compound & symmetry & system & functional & remark & ⁶⁷Zn Fermi contact parameter a [MHz] & b(⁶⁷Zn) (hyperfine convention A∥ = a + 2b) [MHz] \\
\hline
wurtzite ZnO & P63mc & S on O's site next to S on O's site, charge +1, spin 1/2, about Cs symmetry, nucleus: Zn with 3 O at 1.93 to 1.94 Å and 1 S at 2.34 Å, 2.34 Å from the atom with the most spin, mean of 2 alike & PBEsol on HSE06 geometries & this charge is never the stable one; the isotropic part lacks core polarization & -2.49 & 3.90 \\
tetragonal rutile O₂Sn & - & Zn_Sn center, charge +1, spin 3/2, about Cs symmetry, nucleus: Zn with 3 O at 1.94 to 1.95 Å, part of the defect, 2.36 Å from the atom with the most spin & DD-PBE0 on HSE06 geometries & a lower, rearranged state exists; the isotropic part lacks core polarization & -5.20 & 0.27 \\
wurtzite GaN & P63mc & Mn on Ga's site next to Zn on Ga's site, charge -1, spin 2, about Cs symmetry, nucleus: Zn with 4 N at 2.02 to 2.09 Å, part of the defect, 3.11 Å from the atom with the most spin & PBEsol on HSE06 geometries & the isotropic part lacks core polarization & 2.45 & -0.10 \\
β-Ga₂O₃ & C2/m & Ge_Ga–Zn_Ga pair, charge +1, spin 1/2, on the Ga site with 4 O at a mean 1.84 Å and the Ga site with 4 O at a mean 1.84 Å, about C1 symmetry, nucleus: Zn with 4 O at 1.87 to 2.01 Å, part of the defect, 2.01 Å from the atom with the most spin & PBEsol on HSE06 geometries & the isotropic part lacks core polarization & -11.4 & -2.38 \\
zinc-blende SiGe & F-43m & Zn on Si's site, an ordered alloy, charge -1, spin 1/2, about Cs symmetry, nucleus: Zn with 4 Ge at 2.38 to 2.50 Å, part of the defect, 2.5 Å from the atom with the most spin & PBEsol on HSE06 geometries & probably depends on the cell's size; the isotropic part lacks core polarization & -1.45 & 5.01 \\
corundum (Al₂O₃) & - & Zn_Al–Zr_Al pair, charge +1, spin 1/2, about C1 symmetry, nucleus: Zn with 5 O at 1.88 to 2.23 Å, part of the defect, 2.41 Å from the atom with the most spin & PBEsol on HSE06 geometries & the isotropic part lacks core polarization & -11.4 & 5.81 \\
GaInO₄Zn & P2/m & Co_Ga center, Ga and Zn ordered in rows, charge -1, spin 3/2, about Cs symmetry, nucleus: Zn with 4 O at 1.94 to 2.01 Å, 3.31 Å from the atom with the most spin, mean of 2 alike & PBEsol on HSE06 geometries & the isotropic part lacks core polarization & 1.63 & 0.22 \\
bixbyite In₂O₃ & - & Al_In–Zn_In pair, charge 0, spin 1/2, on the In site with 6 O at a mean 2.18 Å and the In site with 6 O at a mean 2.19 Å, about C1 symmetry, nucleus: Zn with 4 O at 2.01 to 2.14 Å, part of the defect, 2.65 Å from the atom with the most spin & DD-PBE0 on HSE06 geometries & a lower, rearranged state exists; the isotropic part lacks core polarization & -16.5 & 1.07 \\